Simulation summary

crystal  symmetry  case  method  isomer shift against NpAl2 (Np) [mm/s]
Np1 O1 Se1  P4/nmm, No. 129  237Np Mössbauer effect  r2SCAN meta-GGA  1